## Pb$_6$CdSTe$_6$ (R3m, no. 160), -1% biaxial strain in the (0001) plane
PET-MAD-S 1.6 (machine-learned potential) results
energy relative to the unstrained cell: 1.154 meV/atom
mean in-plane stress, positive in tension: -0.583 GPa

## Pb$_2$Mo$_2$NO$_5$ (P4/mmm, no. 123)
GGA-PBEsol results
volume: 12.5 Å³ per atom